triclinic Y$_{5}$V$_{2}$O$_{12}$ (P$\bar{1}$) / r²SCAN+U / volume 12.7 Å³ per atom
orthorhombic SrV$_{3}$O$_{7}$ (Pmmn) / HSE06, on the structure from r²SCAN+U, of the electrons alone, at long wavelengths / refractive index in HSE06 1.870 / birefringence in HSE06 0.035
monoclinic Gd$_{3}$ONSe$_{2}$ (C2/m) / r²SCAN / density 7.30 g/cm³ / energy above competing phases 1 meV/atom / cohesive energy 6.04 eV/atom
cubic DyMg$_{3}$ (Fm$\bar{3}$m) / r²SCAN+rVV10 / formation energy -0.09 eV per atom